Calculated properties

PBEsol predicts that ScAg2O4 (scandium silver oxide) in I4_1/a, #88 has an atomic volume of 11.3 Å3/atom.

HSEsol predicts that lithium ytterbium oxide in R-3m, #166 has an atomic volume of 11.2 Å3/atom.

HSE06 predicts that Al3GaP2As2 in Amm2, #38 has an atomic volume of 21.6 Å3/atom.

r2SCAN-L gives Be3HgS4 (beryllium mercury sulfide) in P-43m, #215 an atomic volume of 17.1 Å3/atom.